[r²SCAN+SOC] tetragonal BiSr2F2 [I4/mmm], (101) face, 7.8 Å thick film (remark: doubtful): work function Φ = 2.31 eV
[r2SCAN meta-GGA] orthorhombic AlPtSc [Pnma], (001) face, 15.0 Å thick film: work function Φ = 3.57 eV
[DFT-LDA] rhombohedral Pd3Se2 [R32], (0001) face, 13.0 Å thick film: work function Φ = 5.53 eV
[r2SCAN meta-GGA] monoclinic Ni2CoSe4 [C2/m], (001) face, 15.9 Å thick film: work function Φ = 5.35 eV
[r2SCAN meta-GGA] Y3Cu2Zn4, (001) film, about 8 Å thick (on the ordered crystal's own axes), with Sc for the outermost Y: work function Φ = 3.77 eV
[HSE06 hybrid DFT] AgTi, slab cut parallel to the (101) plane, t ≈ 14 Å, outermost Ag atoms replaced with Au: work function Φ = 4.38 eV
[DFT-LDA] 3R delafossite CuYO2, (10-10) face, 4.1 Å thick film: work function Φ = 4.83 eV
[DFT (PBEsol)] MoTa3, slab cut parallel to the (100) plane, roughly 9 Å in thickness, corresponding to a {110} face of the cubic parent: work function Φ = 4.74 eV